β-Si3N4(0001) with surface group densities of 6.0 nm⁻² for NH2 and 6.0 nm⁻² for NH, etch step (*N)2SnF2 + HF(g) + H2O(g) → (*N)SnF3···*NH + H2O(g) (HF adding across the Sn-N back bond, with H2O as the proton's relay; once the site has reacted with 1 HF; Sn in place of the reacting Si atom; the site also has a dative bond to *NH2), 1.50 nm² supercell / r2SCAN+rVV10 / Sn-F distance at the transition state (a bond that the reaction forms) 2.25 Å / O-H distance at the transition state (a bond that the reaction forms) 1.16 Å / N-H distance at the transition state (a bond that the reaction forms) 1.47 Å / scissile F–H bond length in the transition structure 1.18 Å / scissile O–H bond length in the transition structure 1.12 Å / ν_imag(TS) (lower bound) 491 cm^-1